First-principles data

Task: estimate the DFT-PBE result for a neutral scandium vacancy defect (Vac_{Sc}) in ScCuS2 (P3m1, no. 156) (36-atom cell, μi = μi(pure element)).
Answer: formation energy E_f 6.1 eV

Q: What does PW91 give for the (010) surface of SnPbSi3CGe4 (Cm) (3.9 Å film)?
A: The electron affinity (EA) is 4.2 eV.